Simulation summary

## CaHfAsP (R3m)
DFT (r2SCAN) results
Bader volume averaged over Ca sites: 13.4 Å3
Bader volume averaged over Hf sites: 13.8 Å3
Bader volume averaged over As sites: 30.8 Å3
Bader volume averaged over P sites: 29.2 Å3

## ordered Hf₀.₇₅Ti₀.₂₅O₂ (I4̄2m)
DFT (r2SCAN) results
Bader volume averaged over Hf sites: 9.7 Å3
Bader volume averaged over Ti sites: 7.2 Å3
Bader volume averaged over O sites: 11.8 Å3

## Hf₂S₃ (hafnium sulfide) (Cc)
DFT (r2SCAN) results
Bader volume averaged over Hf sites: 12.8 Å3
Bader volume averaged over S sites: 24.7 Å3

## CuCo₃S₈ (copper cobalt sulfide) (R3̄)
DFT (r2SCAN) results
Bader volume averaged over Cu sites: 10.6 Å3
Bader volume averaged over Co sites: 9.8 Å3
Bader volume averaged over S sites: 16.7 Å3

## Y4HfP5 (I4/mmm)
DFT (r2SCAN) results
Bader volume averaged over Y sites: 14.7 Å3
Bader volume averaged over Hf sites: 14.6 Å3
Bader volume averaged over P sites: 28.8 Å3

## Ti₅Sn₃As (titanium tin arsenide) (P6₃/mcm)
DFT (r2SCAN) results
Bader volume averaged over Ti sites: 12.1 Å3
Bader volume averaged over Sn sites: 27.5 Å3
Bader volume averaged over As sites: 20.6 Å3

## Pt₂IrO₆ (platinum iridium oxide) (C2/m)
r2SCAN+rVV10 results
Bader volume averaged over Pt sites: 13.0 Å3
Bader volume averaged over Ir sites: 12.9 Å3
Bader volume averaged over O sites: 11.0 Å3

## MgSb (magnesium antimonide) (Pnma)
r2SCAN+rVV10 results
Bader volume averaged over Mg sites: 7.7 Å3
Bader volume averaged over Sb sites: 47.5 Å3

## AgSnSi₂Te₆ (C2/c)
r2SCAN+rVV10 results
Bader volume averaged over Ag sites: 22.7 Å3
Bader volume averaged over Sn sites: 25.2 Å3
Bader volume averaged over Si sites: 16.9 Å3
Bader volume averaged over Te sites: 38.5 Å3

## BaPd₆O₁₂ (barium palladium oxide) (C2/m)
DFT (r2SCAN) results
Bader volume averaged over Ba sites: 25.3 Å3
Bader volume averaged over Pd sites: 11.4 Å3
Bader volume averaged over O sites: 11.6 Å3

## NaCuUS₃ (sodium copper uranium sulfide) (Cmcm)
DFT (r2SCAN) results
Bader volume averaged over Na sites: 10.2 Å3
Bader volume averaged over Cu sites: 13.1 Å3
Bader volume averaged over U sites: 19.3 Å3
Bader volume averaged over S sites: 29.2 Å3

## Yb3Re2O10 (C2/m)
DFT (r2SCAN) results
Bader volume averaged over Yb sites: 13.0 Å3
Bader volume averaged over Re sites: 9.1 Å3
Bader volume averaged over O sites: 12.3 Å3

## Co₃SnO₈ (cobalt tin oxide) (P6₃mc)
r2SCAN+U results
Bader volume averaged over Co sites: 6.7 Å3
Bader volume averaged over Sn sites: 10.2 Å3
Bader volume averaged over O sites: 12.0 Å3

## NZP-type KHf₂(PO₄)₃
DFT (r2SCAN) results
Bader volume averaged over K sites: 21.2 Å3
Bader volume averaged over Hf sites: 9.9 Å3
Bader volume averaged over P sites: 2.7 Å3
Bader volume averaged over O sites: 17.1 Å3

## intermetallic CoPt₉Ga₂ (P4/mmm)
DFT (r2SCAN) results
Bader volume averaged over Co sites: 9.7 Å3
Bader volume averaged over Pt sites: 16.4 Å3
Bader volume averaged over Ga sites: 10.2 Å3

## Nb₃Te₄ (niobium telluride) (P6₃/m)
r2SCAN+rVV10 results
Bader volume averaged over Nb sites: 15.9 Å3
Bader volume averaged over Te sites: 32.0 Å3

## C₁₇H₁₈N₂O (P1̄)
r2SCAN+rVV10 results
Bader volume averaged over C sites: 10.5 Å3
Bader volume averaged over H sites: 6.2 Å3
Bader volume averaged over O sites: 17.6 Å3
Bader volume averaged over N sites: 10.6 Å3

## SrPtP (Pmc21)
DFT (r2SCAN) results
Bader volume averaged over Sr sites: 18.2 Å3
Bader volume averaged over Pt sites: 25.4 Å3
Bader volume averaged over P sites: 21.7 Å3

## intermetallic AgZnAl (P3m1)
DFT (r2SCAN) results
Bader volume averaged over Ag sites: 18.5 Å3
Bader volume averaged over Zn sites: 15.9 Å3
Bader volume averaged over Al sites: 13.1 Å3

## NiInNbSe3 (P21/m)
DFT (r2SCAN) results
Bader volume averaged over Ni sites: 12.5 Å3
Bader volume averaged over In sites: 28.6 Å3
Bader volume averaged over Nb sites: 13.4 Å3
Bader volume averaged over Se sites: 27.4 Å3

## Ca₅LaS₆ (calcium lanthanum sulfide) (C2/m)
DFT (r2SCAN) results
Bader volume averaged over Ca sites: 13.5 Å3
Bader volume averaged over La sites: 21.5 Å3
Bader volume averaged over S sites: 32.2 Å3

## intermetallic Y₃Cu₄In₇ (C2/m)
DFT (r2SCAN) results
Bader volume averaged over Y sites: 17.2 Å3
Bader volume averaged over Cu sites: 17.8 Å3
Bader volume averaged over In sites: 24.5 Å3

## indium sesquioxide (R3̄)
DFT (r2SCAN) results
Bader volume averaged over In sites: 12.4 Å3
Bader volume averaged over O sites: 14.2 Å3

## intermetallic Y₆Ni₂Au (Immm)
DFT (r2SCAN) results
Bader volume averaged over Y sites: 21.1 Å3
Bader volume averaged over Ni sites: 26.4 Å3
Bader volume averaged over Au sites: 41.2 Å3